Relaxed structures from a DFT study of As on Al's site at the intrinsic stacking fault on (111) in AlN (F-43m)

They can include metastable forms, forms that only their symmetry keeps from distorting, and reference structures, such as a clean host or a free molecule. Many lattices were held, and may come from another functional. Learned potentials proposed many of the starting structures, and made any amorphous part.

A periodic cell with the fault and a point defect at one site (131 Al, 1 As and 132 N atoms), relaxed in r2SCAN:
264
Lattice="9.2651 -5.3492 0 0 10.6984 0 0 0 27.6933" pbc="T T T"
Al 9.262 -5.332 0.007
Al 7.715 -2.652 0.007
Al 4.626 -2.643 0.019
Al 6.177 0.017 0.007
Al 9.261 0.024 0.009
Al 3.087 0.075 0.018
Al 7.724 2.697 0.007
Al 3.087 5.366 0.007
Al 6.178 5.373 0.009
Al 1.547 8.055 0.019
N 1.35 2.68 1.782
N 4.823 2.679 1.783
N 7.676 -2.669 1.905
N 4.607 -2.629 1.915
N 6.19 -0.007 1.904
N 7.764 2.68 1.905
N 9.249 5.342 1.904
N 0.007 5.36 1.907
N 3.087 5.353 1.896
N 6.167 5.36 1.908
N 1.567 8.07 1.915
N 3.087 0.183 1.972
Al 9.19 -3.59 2.526
Al 7.729 -0.898 2.536
Al 6.25 1.758 2.526
Al 1.55 4.441 2.534
Al 4.625 4.442 2.535
Al 7.711 4.452 2.536
Al 0.029 7.143 2.538
Al 3.087 7.14 2.538
Al 6.145 7.143 2.538
Al 1.533 -0.842 2.564
Al 4.641 -0.842 2.563
As 3.088 2.117 2.654
N 9.263 -3.602 4.429
N 4.643 -0.928 4.445
N 7.724 -0.921 4.432
N 6.178 1.747 4.429
N 1.535 4.42 4.435
N 4.64 4.421 4.435
N 7.717 4.429 4.432
N 0.005 7.103 4.433
N 3.088 7.103 4.433
N 6.171 7.104 4.433
N 1.532 9.77 4.445
N 3.088 1.644 4.653
Al 6.185 -1.818 5.065
Al 9.263 -1.816 5.064
Al 1.507 0.823 5.123
Al 4.669 0.823 5.124
Al 7.73 0.859 5.064
Al 3.088 3.522 5.055
Al 6.177 3.533 5.064
Al 9.255 3.531 5.065
Al 1.545 6.207 5.062
Al 4.631 6.207 5.062
Al 7.711 6.209 5.063
Al 3.088 8.889 5.065
N 6.182 -1.813 6.96
N 1.518 0.854 7.006
N 4.657 0.854 7.006
N 7.726 0.861 6.958
N 0.001 3.535 6.958
N 3.088 3.54 6.964
N 6.175 3.535 6.958
N 9.258 3.536 6.96
N 1.546 6.214 6.956
N 4.63 6.214 6.956
N 7.715 6.21 6.958
N 3.088 8.892 6.958
Al 7.724 -2.706 7.587
Al 3.088 -0.024 7.596
Al 6.193 -0.035 7.608
Al 1.544 2.647 7.594
Al 4.632 2.647 7.594
Al 7.717 2.643 7.587
Al 0.005 5.32 7.584
Al 3.088 5.321 7.585
Al 6.171 5.32 7.584
Al 9.247 5.314 7.608
Al 1.543 7.998 7.583
Al 4.633 7.998 7.583
N 7.723 -2.698 9.481
N 3.087 -0.023 9.49
N 6.184 -0.027 9.496
N 1.544 2.654 9.488
N 4.631 2.654 9.488
N 7.718 2.651 9.481
N 0.002 5.327 9.479
N 3.088 5.33 9.48
N 6.174 5.327 9.479
N 9.256 5.323 9.496
N 1.543 8.003 9.478
N 4.633 8.004 9.478
Al 4.633 -0.913 10.111
Al 7.727 -0.916 10.113
Al 0 1.761 10.112
Al 3.088 1.763 10.113
Al 6.175 1.761 10.112
Al 1.546 4.438 10.109
Al 4.63 4.438 10.109
Al 7.714 4.433 10.113
Al -0.001 7.111 10.105
Al 3.088 7.114 10.105
Al 6.176 7.111 10.106
Al 1.542 9.785 10.111
N 4.632 -0.906 12.004
N 7.723 -0.907 12.005
N -0.001 1.769 12.004
N 3.088 1.769 12.005
N 6.176 1.769 12.004
N 1.544 4.445 12.002
N 4.631 4.445 12.002
N 7.717 4.443 12.005
N -0.001 7.118 11.999
N 3.088 7.12 11.999
N 6.176 7.119 11.999
N 1.543 9.792 12.004
Al 6.177 -1.796 12.627
Al 1.543 0.878 12.629
Al 4.632 0.878 12.629
Al 7.721 0.878 12.627
Al 0.002 3.553 12.629
Al 3.088 3.554 12.628
Al 6.174 3.553 12.629
Al 9.263 3.553 12.627
Al 1.544 6.229 12.626
Al 4.632 6.229 12.626
Al 7.719 6.227 12.627
Al 3.088 8.902 12.628
N 6.176 -1.789 14.51
N 1.543 0.886 14.511
N 4.632 0.886 14.511
N 7.721 0.886 14.51
N 0 3.56 14.511
N 3.088 3.561 14.51
N 6.175 3.56 14.511
N 9.264 3.56 14.51
N 1.544 6.236 14.509
N 4.632 6.236 14.509
N 7.72 6.235 14.51
N 3.088 8.909 14.51
Al 4.632 -0.897 15.125
Al 7.72 -0.897 15.125
Al -0.001 1.778 15.126
Al 3.088 1.778 15.125
Al 6.176 1.778 15.125
Al 1.544 4.453 15.125
Al 4.631 4.453 15.126
Al 7.72 4.453 15.125
Al -0.001 7.127 15.125
Al 3.087 7.127 15.126
Al 6.176 7.127 15.125
Al 1.543 9.801 15.125
N 6.176 -3.565 17.008
N 1.544 -0.89 17.008
N 4.632 -0.89 17.008
N 7.72 -0.89 17.008
N -0.001 1.785 17.008
N 3.088 1.786 17.008
N 6.176 1.785 17.008
N 1.543 4.46 17.008
N 4.632 4.46 17.008
N 7.721 4.459 17.008
N 0 7.134 17.008
N 3.088 7.134 17.009
Al 7.72 -4.456 17.623
Al 3.088 -1.781 17.624
Al 6.176 -1.781 17.623
Al 9.264 -1.781 17.623
Al 1.544 0.894 17.622
Al 4.632 0.894 17.622
Al 7.72 0.893 17.623
Al 3.088 3.569 17.623
Al 6.176 3.568 17.623
Al 1.544 6.243 17.624
Al 4.632 6.243 17.624
Al 0 8.917 17.623
N 7.72 -4.45 19.515
N 3.087 -1.775 19.517
N 6.174 -1.776 19.515
N 9.263 -1.775 19.515
N 1.544 0.901 19.514
N 4.631 0.901 19.514
N 7.719 0.899 19.515
N 3.087 3.576 19.516
N 6.177 3.574 19.515
N 1.543 6.249 19.516
N 4.632 6.249 19.516
N 0 8.923 19.515
Al 4.631 -2.667 20.142
Al 7.719 -2.666 20.139
Al 0.001 0.009 20.138
Al 3.087 0.009 20.139
Al 6.174 0.009 20.138
Al 9.263 0.009 20.14
Al 1.543 2.684 20.138
Al 4.632 2.684 20.138
Al 7.721 2.683 20.139
Al 3.087 5.36 20.142
Al 6.176 5.358 20.14
Al 1.544 8.032 20.142
N 4.631 -2.663 22.036
N 7.718 -2.661 22.031
N 0.003 0.015 22.029
N 3.087 0.014 22.032
N 6.171 0.015 22.029
N 9.262 0.014 22.032
N 1.543 2.691 22.03
N 4.631 2.691 22.03
N 7.721 2.688 22.031
N 3.087 5.367 22.036
N 6.177 5.363 22.032
N 1.543 8.036 22.036
Al 6.176 -3.553 22.661
Al 9.263 -3.551 22.653
Al 1.544 -0.879 22.658
Al 4.629 -0.879 22.657
Al 7.714 -0.876 22.652
Al 3.087 1.799 22.653
Al 6.175 1.798 22.653
Al 9.263 1.796 22.661
Al 1.542 4.475 22.656
Al 4.631 4.475 22.656
Al 7.725 4.474 22.652
Al 3.087 7.149 22.669
N 9.264 -3.545 24.545
N 7.708 -0.868 24.541
N 3.087 1.802 24.546
N 6.175 1.804 24.545
N 1.542 4.481 24.549
N 4.631 4.48 24.55
N 7.731 4.481 24.542
N 6.176 -3.549 24.555
N 1.544 -0.876 24.551
N 4.629 -0.877 24.55
N 9.262 1.8 24.555
N 3.087 7.158 24.568
Al 7.723 -4.438 25.179
Al 3.087 -1.754 25.196
Al 6.173 -1.765 25.18
Al 9.251 -1.755 25.157
Al 1.542 0.906 25.164
Al 4.632 0.906 25.164
Al 7.716 0.911 25.179
Al 3.086 3.587 25.169
Al 6.187 3.594 25.157
Al 1.541 6.262 25.186
Al 4.632 6.262 25.186
Al 0.001 8.933 25.18
N 9.238 -1.743 27.038
N 6.201 3.606 27.039
N 7.723 -4.434 27.075
N 6.17 -1.763 27.073
N 3.087 -1.727 27.106
N 1.536 0.906 27.054
N 4.637 0.906 27.054
N 7.716 0.915 27.075
N 3.087 3.577 27.069
N 1.544 6.268 27.082
N 4.629 6.268 27.082
N 0.004 8.935 27.073
Al 1.503 2.693 27.63
Al 4.671 2.692 27.63

A periodic cell with the fault and a point defect at one site (131 Al, 1 As and 132 N atoms), relaxed in r2SCAN:
264
Lattice="9.2651 -5.3492 0 0 10.6984 0 0 0 27.6933" pbc="T T T"
Al 4.635 -2.676 0.02
Al 7.688 -2.614 0.048
Al 3.158 -0.001 0.048
Al 6.177 0 0.022
Al 7.686 2.615 0.048
Al 1.578 2.735 0.048
Al 4.631 2.674 0.02
Al 3.089 5.349 0.021
Al 6.108 5.348 0.048
Al 0 5.352 0.02
Al 1.58 7.965 0.048
N 0.001 0 1.725
N 4.635 -2.676 1.917
N 7.715 -2.658 1.927
N 3.107 -0.002 1.927
N 6.177 0 1.92
N 1.551 2.692 1.927
N 4.631 2.674 1.917
N 7.71 2.661 1.927
N 3.089 5.349 1.92
N 6.16 5.347 1.927
N 0 5.352 1.917
N 1.556 8.01 1.927
Al 6.176 -3.565 2.542
Al 1.548 -0.893 2.481
Al 0 1.787 2.481
Al 3.09 1.784 2.542
Al 7.718 4.456 2.481
Al 0 7.131 2.542
Al 4.641 -0.897 2.553
Al 7.722 -0.882 2.553
Al 6.168 1.779 2.553
Al 1.544 4.468 2.553
Al 4.625 4.453 2.553
Al 3.098 7.128 2.553
N 6.175 -3.564 4.435
N 1.531 -0.883 4.389
N 4.633 -0.891 4.441
N 7.721 -0.891 4.441
N 0 1.768 4.389
N 3.091 1.785 4.435
N 6.177 1.783 4.441
N 1.545 4.458 4.441
N 4.633 4.459 4.441
N 7.734 4.466 4.388
N 0 7.13 4.435
N 3.088 7.132 4.441
Al 7.723 -4.458 5.041
Al 3.079 -1.777 5.048
Al 1.543 0.891 5.041
Al 0 3.555 5.048
Al 6.187 3.572 5.048
Al 0 8.918 5.041
Al 6.176 -1.783 5.065
Al 4.633 0.894 5.065
Al 7.722 0.891 5.066
Al 3.09 3.566 5.065
Al 1.543 6.241 5.065
Al 4.633 6.243 5.065
N 7.723 -4.458 6.938
N 3.082 -1.778 6.943
N 1.543 0.891 6.938
N 0 3.559 6.943
N 6.184 3.571 6.943
N 0 8.918 6.938
N 6.175 -1.782 6.956
N 4.634 0.894 6.956
N 7.722 0.891 6.956
N 3.09 3.567 6.956
N 1.543 6.24 6.956
N 4.632 6.243 6.956
Al 4.628 -2.671 7.577
Al 7.72 -2.677 7.575
Al 0 0.001 7.57
Al 3.086 0.003 7.575
Al 6.177 0.001 7.582
Al 1.545 2.672 7.575
Al 4.638 2.678 7.577
Al 7.724 2.676 7.575
Al 0 5.344 7.577
Al 3.088 5.35 7.582
Al 6.179 5.352 7.575
Al 1.541 8.025 7.575
N 4.63 -2.673 9.471
N 7.721 -2.676 9.469
N 0 0 9.465
N 3.088 0.001 9.469
N 6.177 0 9.475
N 1.545 2.674 9.469
N 4.636 2.677 9.471
N 7.723 2.675 9.469
N 0 5.346 9.471
N 3.088 5.35 9.474
N 6.178 5.35 9.469
N 1.543 8.025 9.469
Al 6.175 -3.565 10.098
Al 1.544 -0.891 10.097
Al 4.631 -0.89 10.1
Al 7.721 -0.893 10.1
Al 0 1.783 10.097
Al 3.09 1.784 10.098
Al 6.178 1.784 10.1
Al 1.545 4.456 10.1
Al 4.634 4.459 10.1
Al 7.722 4.459 10.097
Al 0 7.131 10.098
Al 3.087 7.133 10.1
N 6.177 -3.566 11.992
N 1.544 -0.891 11.991
N 4.632 -0.891 11.994
N 7.721 -0.892 11.994
N 0 1.783 11.991
N 3.089 1.784 11.992
N 6.178 1.784 11.994
N 1.545 4.457 11.994
N 4.634 4.458 11.994
N 7.722 4.458 11.991
N 0 7.132 11.992
N 3.088 7.133 11.994
Al 7.721 -4.457 12.621
Al 3.088 -1.782 12.622
Al 6.177 -1.783 12.622
Al 1.545 0.892 12.621
Al 4.633 0.892 12.622
Al 7.722 0.891 12.622
Al 0 3.566 12.622
Al 3.089 3.566 12.622
Al 6.178 3.567 12.622
Al 1.544 6.241 12.622
Al 4.633 6.241 12.622
Al 0 8.915 12.621
N 7.722 -4.458 14.505
N 3.089 -1.783 14.506
N 6.177 -1.783 14.506
N 1.545 0.892 14.505
N 4.633 0.892 14.506
N 7.722 0.891 14.506
N 0.001 3.566 14.506
N 3.089 3.566 14.506
N 6.178 3.566 14.506
N 1.545 6.241 14.506
N 4.633 6.241 14.506
N 0.001 8.915 14.505
Al 6.178 -3.566 15.125
Al 1.545 -0.891 15.125
Al 4.633 -0.892 15.125
Al 7.722 -0.892 15.125
Al 0.001 1.783 15.125
Al 3.089 1.783 15.125
Al 6.177 1.783 15.125
Al 1.545 4.457 15.125
Al 4.633 4.458 15.125
Al 7.722 4.458 15.125
Al 0.001 7.132 15.125
Al 3.089 7.132 15.125
N 6.178 -3.567 17.009
N 1.545 -0.892 17.009
N 4.633 -0.892 17.009
N 7.722 -0.892 17.009
N 0.001 1.783 17.009
N 3.089 1.783 17.009
N 6.177 1.783 17.009
N 1.545 4.458 17.009
N 4.633 4.457 17.009
N 7.722 4.457 17.009
N 0.001 7.133 17.01
N 3.089 7.132 17.009
Al 7.722 -4.458 17.629
Al 3.089 -1.783 17.628
Al 6.178 -1.783 17.628
Al 1.544 0.891 17.629
Al 4.633 0.891 17.628
Al 7.722 0.892 17.628
Al 0.001 3.566 17.628
Al 3.089 3.566 17.628
Al 6.177 3.566 17.628
Al 1.545 6.241 17.628
Al 4.633 6.24 17.628
Al 0.001 8.916 17.629
N 7.723 -4.459 19.523
N 3.089 -1.783 19.522
N 6.178 -1.783 19.521
N 1.544 0.891 19.523
N 4.633 0.891 19.522
N 7.722 0.891 19.521
N 0.001 3.566 19.521
N 3.089 3.566 19.521
N 6.177 3.566 19.522
N 1.545 6.241 19.521
N 4.634 6.24 19.521
N 0.001 8.916 19.523
Al 4.634 -2.675 20.15
Al 4.633 2.674 20.15
Al 0.001 5.349 20.15
Al 7.722 -2.675 20.15
Al 0.001 0 20.156
Al 3.089 0 20.151
Al 6.178 0 20.15
Al 1.545 2.674 20.15
Al 7.722 2.675 20.15
Al 3.089 5.349 20.15
Al 6.178 5.349 20.15
Al 1.545 8.024 20.15
N 4.634 -2.675 22.044
N 7.722 -2.675 22.044
N 3.089 0 22.044
N 6.178 0 22.045
N 1.545 2.674 22.044
N 4.633 2.674 22.044
N 7.722 2.674 22.044
N 0.001 5.349 22.044
N 3.089 5.349 22.045
N 6.178 5.349 22.044
N 1.545 8.023 22.044
N 0.001 0 22.054
Al 6.178 -3.567 22.674
Al 1.549 -0.894 22.678
Al 4.632 -0.892 22.672
Al 7.722 -0.893 22.672
Al 0.001 1.787 22.678
Al 3.089 1.782 22.674
Al 6.178 1.784 22.672
Al 1.544 4.457 22.672
Al 4.634 4.457 22.672
Al 7.718 4.455 22.678
Al 0.001 7.133 22.674
Al 3.089 7.133 22.672
N 6.18 -3.568 24.567
N 1.56 -0.9 24.572
N 4.633 -0.892 24.566
N 7.721 -0.891 24.566
N 0.001 1.8 24.572
N 3.087 1.781 24.567
N 6.177 1.783 24.567
N 7.707 4.449 24.572
N 1.545 4.458 24.566
N 4.633 4.457 24.566
N 0.001 7.135 24.567
N 3.089 7.132 24.566
Al 7.733 -4.464 25.206
Al 3.095 -1.787 25.196
Al 6.177 -1.782 25.191
Al 1.534 0.885 25.206
Al 4.634 0.891 25.191
Al 7.721 0.891 25.191
Al 0.001 3.573 25.196
Al 3.089 3.567 25.191
Al 6.171 3.563 25.196
Al 1.546 6.24 25.191
Al 4.632 6.24 25.191
Al 0.001 8.928 25.206
N 7.541 -4.353 27.134
N 3.084 -1.78 27.099
N 6.155 -1.759 27.083
N 4.665 0.899 27.084
N 7.712 0.861 27.084
N 1.724 0.995 27.134
N 0 3.561 27.099
N 3.111 3.59 27.083
N 6.182 3.569 27.099
N 1.554 6.21 27.084
N 4.601 6.248 27.084
N 0.001 8.708 27.135
As 0.001 0 27.302

A periodic cell with the fault and a point defect at one site (131 Al, 1 As and 132 N atoms), relaxed in r2SCAN:
264
Lattice="9.2651 -5.3492 0 0 10.6984 0 0 0 27.6933" pbc="T T T"
Al 7.704 -2.599 0.006
Al 3.048 -0.035 0.043
Al 6.151 0.02 0.018
Al 1.495 2.656 0.043
Al 4.625 2.669 0.018
Al 7.731 2.688 0.014
Al 3.093 5.316 0.018
Al 6.194 5.35 0.014
Al -0.001 5.359 0.016
Al 1.601 7.97 0.006
Al 4.641 8.017 0.016
As 8.971 5.179 0.136
N 4.656 -2.665 1.912
N 7.746 -2.657 1.909
N 3.122 0.007 1.924
N 6.195 0.016 1.912
N 1.567 2.7 1.924
N 4.654 2.687 1.912
N 7.754 2.682 1.915
N 0.02 5.364 1.912
N 3.112 5.357 1.912
N 6.2 5.373 1.915
N 1.572 8.037 1.908
N 0.116 0.067 2.126
Al 6.201 -3.551 2.544
Al 4.664 -0.884 2.545
Al 7.74 -0.87 2.543
Al 3.108 1.794 2.546
Al 6.202 1.799 2.542
Al 1.567 4.481 2.544
Al 4.659 4.471 2.542
Al 7.754 4.476 2.533
Al 0.026 7.145 2.544
Al 3.117 7.137 2.543
Al 1.619 -0.892 2.6
Al 0.037 1.848 2.601
N 6.199 -3.554 4.438
N 4.657 -0.884 4.439
N 7.74 -0.874 4.437
N 3.104 1.792 4.438
N 6.194 1.795 4.435
N 1.562 4.475 4.439
N 4.652 4.466 4.436
N 7.739 4.468 4.441
N 0.021 7.146 4.438
N 3.113 7.14 4.437
N 1.583 -0.897 4.482
N 0.015 1.82 4.482
Al 7.74 -4.447 5.072
Al 3.122 -1.783 5.084
Al 6.2 -1.773 5.067
Al 1.56 0.901 5.073
Al 4.65 0.901 5.063
Al 7.739 0.908 5.063
Al 0.017 3.595 5.085
Al 3.105 3.577 5.063
Al 6.196 3.577 5.065
Al 4.656 6.248 5.063
Al 1.565 6.256 5.067
Al 0.019 8.926 5.072
N 7.734 -4.45 6.965
N 3.111 -1.779 6.972
N 6.194 -1.776 6.96
N 1.559 0.9 6.967
N 4.646 0.899 6.957
N 7.734 0.902 6.958
N 0.014 3.584 6.973
N 3.101 3.575 6.957
N 6.189 3.573 6.959
N 4.648 6.247 6.958
N 1.559 6.252 6.96
N 0.013 8.923 6.965
Al 4.652 -2.67 7.591
Al 7.736 -2.667 7.589
Al 0.013 0.008 7.59
Al 3.103 0.007 7.589
Al 6.19 0.008 7.584
Al 1.557 2.684 7.589
Al 4.644 2.682 7.583
Al 7.733 2.684 7.587
Al 0.013 5.364 7.591
Al 3.102 5.357 7.584
Al 6.19 5.355 7.587
Al 1.559 8.034 7.589
N 4.644 -2.671 9.483
N 7.73 -2.669 9.482
N 0.009 0.005 9.483
N 3.098 0.005 9.482
N 6.185 0.005 9.478
N 1.553 2.681 9.482
N 4.64 2.679 9.478
N 7.728 2.68 9.481
N 0.008 5.358 9.483
N 3.097 5.355 9.478
N 6.185 5.353 9.481
N 1.553 8.03 9.482
Al 6.186 -3.563 10.108
Al 1.553 -0.886 10.108
Al 4.641 -0.888 10.106
Al 7.729 -0.886 10.106
Al 0.008 1.788 10.108
Al 3.096 1.788 10.107
Al 6.184 1.788 10.105
Al 1.552 4.464 10.106
Al 4.64 4.462 10.105
Al 7.729 4.463 10.107
Al 0.007 7.139 10.108
Al 3.097 7.137 10.106
N 6.181 -3.564 12.001
N 1.548 -0.889 12.001
N 4.637 -0.889 12
N 7.724 -0.889 12
N 0.004 1.786 12.001
N 3.092 1.786 12
N 6.18 1.785 11.998
N 1.548 4.461 11.999
N 4.636 4.46 11.998
N 7.724 4.46 12
N 0.003 7.136 12.001
N 3.092 7.134 12
Al 7.724 -4.456 12.626
Al 3.092 -1.781 12.625
Al 6.18 -1.781 12.625
Al 1.548 0.894 12.626
Al 4.636 0.894 12.625
Al 7.724 0.894 12.625
Al 0.003 3.569 12.625
Al 3.091 3.568 12.625
Al 6.179 3.568 12.625
Al 1.547 6.243 12.625
Al 4.636 6.242 12.625
Al 0.003 8.918 12.626
N 3.088 -1.783 14.508
N 6.176 -1.783 14.508
N 1.544 0.892 14.508
N 4.632 0.892 14.508
N 7.72 0.891 14.508
N -0.001 3.566 14.508
N 3.088 3.566 14.508
N 6.175 3.566 14.508
N 9.264 3.566 14.508
N 1.543 6.24 14.508
N 4.632 6.24 14.508
N 7.72 6.24 14.508
Al 9.264 -3.567 15.123
Al 4.631 -0.891 15.123
Al 7.72 -0.892 15.123
Al 3.087 1.783 15.124
Al 6.175 1.783 15.124
Al 9.264 1.782 15.123
Al 1.543 4.457 15.123
Al 4.631 4.457 15.124
Al 7.719 4.457 15.124
Al 3.087 7.132 15.123
Al 6.175 7.132 15.123
Al 1.543 9.807 15.123
N 9.26 -3.57 17.006
N 4.627 -0.893 17.007
N 7.716 -0.895 17.006
N 3.084 1.78 17.008
N 6.172 1.78 17.007
N 9.26 1.779 17.006
N 1.54 4.454 17.007
N 4.627 4.455 17.007
N 7.714 4.454 17.007
N 3.083 7.13 17.006
N 6.171 7.13 17.006
N 1.538 9.804 17.006
Al 6.171 -1.785 17.621
Al 9.26 -1.788 17.62
Al 1.539 0.888 17.621
Al 4.628 0.889 17.624
Al 7.716 0.888 17.622
Al 3.084 3.563 17.624
Al 6.17 3.562 17.624
Al 9.259 3.562 17.62
Al 1.539 6.237 17.621
Al 4.627 6.238 17.622
Al 7.714 6.237 17.62
Al 3.082 8.913 17.62
N 6.166 -1.788 19.513
N 9.257 -1.793 19.511
N 1.535 0.886 19.514
N 4.625 0.887 19.517
N 7.712 0.884 19.514
N 3.081 3.561 19.517
N 6.164 3.558 19.517
N 9.254 3.559 19.513
N 1.535 6.234 19.513
N 4.622 6.236 19.514
N 7.709 6.234 19.513
N 3.076 8.913 19.511
Al 7.71 -2.681 20.135
Al 3.079 -0.004 20.139
Al 6.168 -0.006 20.142
Al 9.256 -0.012 20.134
Al 1.537 2.668 20.139
Al 4.62 2.667 20.15
Al 7.709 2.667 20.138
Al 3.079 5.344 20.142
Al 6.164 5.342 20.138
Al 9.254 5.342 20.135
Al 1.534 8.017 20.135
Al 4.618 8.021 20.135
N 7.704 -2.685 22.027
N 3.077 -0.005 22.032
N 6.164 -0.009 22.036
N 9.252 -0.021 22.023
N 1.535 2.666 22.032
N 4.613 2.662 22.049
N 7.704 2.663 22.031
N 3.075 5.342 22.036
N 6.159 5.339 22.031
N 9.251 5.34 22.027
N 1.527 8.014 22.027
N 4.608 8.022 22.023
Al 9.254 -3.572 22.644
Al 9.249 1.759 22.639
Al 7.705 4.448 22.649
Al 6.148 7.129 22.639
Al 1.534 9.799 22.644
Al 4.618 -0.898 22.661
Al 7.707 -0.904 22.66
Al 3.066 1.769 22.678
Al 6.161 1.771 22.668
Al 1.532 4.447 22.66
Al 4.615 4.448 22.668
Al 3.071 7.125 22.66
N 9.25 -3.568 24.534
N 9.244 1.741 24.52
N 7.713 4.452 24.549
N 6.131 7.134 24.52
N 1.536 9.794 24.533
N 4.614 -0.897 24.554
N 7.704 -0.907 24.556
N 3.041 1.755 24.588
N 6.153 1.77 24.563
N 1.531 4.443 24.554
N 4.611 4.442 24.563
N 3.067 7.123 24.556
Al 7.688 -4.433 25.111
Al 0.006 8.872 25.11
Al 6.156 -1.79 25.182
Al 9.25 -1.791 25.182
Al 1.48 0.854 25.192
Al 4.604 0.879 25.194
Al 7.702 0.877 25.184
Al 3.064 3.546 25.194
Al 6.163 3.557 25.182
Al 1.528 6.225 25.182
Al 4.612 6.23 25.184
Al 3.075 8.904 25.182
N 7.622 -4.294 26.957
N 0.093 8.744 26.955
N 9.263 -1.768 27.078
N 6.149 -1.749 27.079
N 1.384 0.798 27.145
N 4.579 0.888 27.089
N 7.706 0.892 27.082
N 3.06 3.52 27.089
N 6.172 3.563 27.07
N 1.561 6.199 27.079
N 4.627 6.226 27.082
N 3.101 8.904 27.078
